Simulation summary

- wurtzite GaN [P63mc], Zn on Ga's site, charge 0, spin 1/2, about Cs symmetry, nucleus: Ga with 4 N at 1.92 to 1.96 Å, 3.28 Å from the atom with the most spin: HSE06 (remark: the isotropic part lacks core polarization) ⁶⁹Ga isotropic hyperfine coupling -17.9 MHz, dipolar hyperfine coupling T(⁶⁹Ga) (A∥ = A$_{iso}$ + 2T) 1.32 MHz